DFT results

With transition-state theory on rev-vdW-DF2//r²SCAN+rVV10, we obtain for the reaction O-SiH2(NHtBu)* + O3 → O-SiH(NHtBu)(OOOH)* (oxidant's insertion; following O-H* + SiH2(NHtBu)2 → O-SiH2(NHtBu)* + tBuNH2; the grafted Si is bonded to one O of the surface) on hydroxylated α-cristobalite SiO$_{2}$(101) with 4.9 single silanols per nm² (1.63 nm² cell) (remark: not checked against measurements; one determinant describes ozone poorly) a log rate (base 10, s⁻¹ per free site) with the gas at 1 Torr as the initial state, at 100 °C of 4.7, a log rate (base 10, s⁻¹ per free site) with the gas at 1 Torr as the initial state, at 200 °C of 4.1, a log rate (base 10, s⁻¹ per free site) with the gas at 1 Torr as the initial state, at 300 °C of 3.7 and a log rate (base 10, s⁻¹ per free site) with the gas at 1 Torr as the initial state, at 400 °C of 3.5.
With HSE06, we obtain for K on Mg's site in MgZnO2 (Pmc21) (an ordered alloy) (remark: the host's gap may be too narrow; not checked against measurements) a (+1/0) donor level above the valence band of 0.47 eV, a (+1/0) donor level below the conduction band of 3.40 eV, a (0/−1) acceptor level above the valence band of 0.92 eV and a (0/−1) acceptor level below the conduction band of 2.94 eV.